First-principles data

Crystal, System, Method, Remark, Au 4f XPS chemical shift vs. Au on the Si site (q = -3) [eV]
β-silicon nitride, "Au atom occupying a Si lattice site (Au_Si), charge -1, atom: Au with 4 N at 1.97 to 2.22 Å, part of the defect", HSE06 ΔSCF on r2SCAN geometries, "such values missed their lab check, which had only other elements; the ground state's spin is unsure; the frozen core may make Au's shifts too large", 3.02